Simulation summary

- Ag4HfTe3S (space group Cm): DFT-r2SCAN mean electron mass 0.38 m_e
- CaAgTeCl (space group R-3m): DFT (LDA) mean electron mass 0.25 m_e
- Na2Li2Cd2Se3S (space group C2): DFT-r2SCAN mean electron mass 0.19 m_e
- NiSiS3 (space group C2/m): rVV10 mean electron mass 0.62 m_e
- K6O2Te (space group P-31m): mBJ mean electron mass 0.56 m_e
- AlSnO3 (space group P-31m): DFT-PBEsol mean electron mass 0.31 m_e
- Ba2AlTaO6 (space group Fm-3m): AK13 (remark: doubtful) mean electron mass 1.12 m_e
- Mg5VO6 (space group C2/m): DFT-PBEsol mean electron mass 0.35 m_e
- LiCuGa2O4 (space group P-6m2): PBEsol+U mean electron mass 0.34 m_e
- RbHgBiBrCl5 (space group P1): LAK mean electron mass 0.97 m_e
- CdHfN2 (space group R-3m): GAM mean electron mass 0.17 m_e
- BaFe2O6 (space group P-31m): DFT-r2SCAN (remark: not the ground state; doubtful) mean electron mass 2.33 m_e
- MgCrO4 (space group P21/c): DFT-PBEsol mean electron mass 4.08 m_e
- MnAlSn (space group I4mm): DFT-PBEsol (remark: doubtful: the gap is so narrow that the bands may be inverted) mean electron mass 0.93 m_e
- CsRbS2 (space group Imm2): DFT-PBEsol mean electron mass 0.68 m_e
- MgMoO4 (space group Cmcm): DFT-PBEsol (remark: doubtful) mean electron mass 3.11 m_e